DFT results

Calculations on an O atom (bonded to 1 Ga and 3 Zn; 3.46 Å from the defect) at an O vacancy (charge +2; the missing O was bonded to 1 In, 1 Ga and 2 Zn; nearest metals Zn at 2.6 Å, Zn at 2.9 Å, Ga at 3.1 Å, In at 3.1 Å and In at 3.4 Å) in a-In–Ga–Zn–O with cation ratio In:Ga:Zn = 3:1:2 with LAK on r2SCAN geometries (remark: such values missed their lab check; a learned potential made the glass; includes a lasting rearrangement of the glass) yield a quadrupole coupling C_Q of ¹⁷O of 3.17 MHz.